Simulation summary

CrPd9Ag2 (space group P4/mmm), Cd substituting for Pd (site 1 of 4), 1 in 18
functional: r2SCAN
remark: not the ground state
density of states within about 0.4 eV of the Fermi level: 0.919 states/eV per atom
spin polarisation near the Fermi level: 26.48 %
largest spin moment on one atom: 3.452 μB

Pd-Au compound Pd₄Au₅ (space group No. 139), (110)-oriented surface, film thickness 12.0 Å
functional: PBEsol
surface energy: 1.49 J/m2

Li₂SnO₃ (lithium tin oxide) (space group No. 36)
functional: LDA
calculated band gap: 2.06 eV

BaB2PbO6 (space group R-3), N substituting for O, 1 in 24
functional: r2SCAN
substitution energy: 4.66 eV